Simulation summary

- Ba₂BiVO₆ (No. 36): DFT-r2SCAN shear modulus 17 GPa, Young's modulus 45 GPa
- Zn₂Be₈Se₇S₃ (No. 1): r2SCAN+rVV10, without spin-orbit coupling, at 300 K density-of-states mass of the electrons 2.18 mₑ, density-of-states mass of the holes 1.33 mₑ
- Ba₂ZnN₂ (No. 139): DFT-HSE06 theoretical least direct gap 1.34 eV
- Ag11Be2Al11Te24 (C2): HSEsol volume 29.1 Å³/atom
- SrSi2S5 (R-3c): DFT-r2SCAN volume 23.8 Å³/atom
- rubidium ditungstate (Rb₂W₂O₇) (No. 2): DFT-r2SCAN formation energy -2.38 eV/atom
- Ag₃MgAlSiO₆ (No. 188): DFT-r2SCAN shear modulus 62 GPa, Young's modulus 164 GPa
- Ti₄AlGeSi₆ (No. 2): DFT-r2SCAN bulk modulus 140 GPa
- Nd2MgNi2 (P4/mbm): DFT-r2SCAN volume 21.7 Å³/atom
- La3SmNi4 (P3m1): DFT-r2SCAN volume 25.5 Å³/atom
- Re₄C₂N (No. 194): DFT-r2SCAN density 17.44 g/cm³, energy above competing phases 247 meV/atom, cohesive energy 7.00 eV/atom, states at Fermi level 0.35 per eV per atom
- Sc₂SbSe (No. 166): DFT-PBEsol bulk modulus 80 GPa